First-principles data

an antiparallel bilayer of MgBr2 on GaSe midway between AbbA BaC and AbbA CbA stacking (stacking listed bottom to top, anions in uppercase, layers strained to a common in-plane lattice constant) was studied in optB86b-vdW (remark: not checked against measurements; sensitive to the choice of valence shells), where its energy relative to AbbA BaC stacking equals 11.12 meV per unit cell and its interlayer spacing between the facing atomic planes equals 3.370 Å.
Within optB86b-vdW, an antiparallel-stacked bilayer of ZnBr2 in the CdI2 structure on GaSe, AbbA AcB configuration (stacking listed bottom to top, anions in uppercase, layers strained to a common in-plane lattice constant) (remark: not checked against measurements; sensitive to the choice of valence shells) is found to have an energy relative to AbbA BaC stacking of 61.03 meV per unit cell and an interlayer spacing between the facing atomic planes of 3.827 Å.